## MnPt$_{4}$Zn$_{3}$ [Pmmm]
PET-OMat-S (machine-learned potential) results
modulus of rigidity (Hill average): 63.38 GPa
Young's modulus (Voigt–Reuss–Hill average): 169.0 GPa
maximum phonon frequency at Γ (simulation cell): 213.5 cm⁻¹
Poisson's ratio (Voigt–Reuss–Hill average): 0.334
polycrystalline longitudinal sound velocity: 4.177 km s⁻¹
polycrystalline shear wave velocity: 2.088 km s⁻¹